Calculated properties

G0W0 with the Bethe-Salpeter equation (from r²SCAN) predicts that SiNCl (Pca21) has a calculated optical bandgap at the G0W0/BSE level of 7.23 eV, a G0W0-BSE energy of the first direct exciton of 7.23 eV and a calculated binding energy of the exciton associated with the optical gap of 1.06 eV.
r2SCAN meta-GGA predicts that ordered ZnTe<sub>0.5</sub>S<sub>0.5</sub> (1 1 0) (I-42d) (remark: on (110), next to S and Zn) has a r2SCAN E<sub>act</sub> for surface dissociation of H<sub>2</sub> (gas-phase initial state) of 1.099 eV, a r2SCAN transition-state energy for H<sub>2</sub> dissociation of 1.10 eV and a dissociative chemisorption energy of H<sub>2</sub> with fragments on neighbouring sites at the r²SCAN level of 0.83 eV.
r2SCAN meta-GGA predicts that Bi<sub>2</sub>FeO<sub>6</sub> (P321) has an E<sub>f</sub> of -1.20 eV atom⁻¹.
HSE06 hybrid DFT predicts that sodium lanthanum titanate (NaLaTi<sub>2</sub>O<sub>6</sub>) (Pmn2<sub>1</sub>) has an E<sub>f</sub> of -3.16 eV atom⁻¹.
r²SCAN+U predicts that a neutral O vacancy defect (Vac<sub>O</sub>) in Ni<sub>17</sub>O<sub>4</sub>(AsO<sub>6</sub>)<sub>2</sub>(AsO<sub>4</sub>)<sub>4</sub> (P2/m) has a vacancy-induced change in total magnetic moment of 0.00 μB.
the study of a defect in HSE06 (with r²SCAN's lattice and size correction) gives Hf on Sr's site in SrIn2O4 (Pnma) a distance of the deepest charge transition level from the closer band edge, calculated with HSE06 of 0.21 eV.
r2SCAN meta-GGA gives Sc<sub>3</sub>S<sub>4</sub> (P6<sub>3</sub>/m) an E<sub>f</sub> of -2.13 eV atom⁻¹.
r2SCAN meta-GGA gives NaTa<sub>3</sub>O<sub>8</sub> (C2/c) a shear elastic modulus of 65 GPa and an E-modulus of 166 GPa.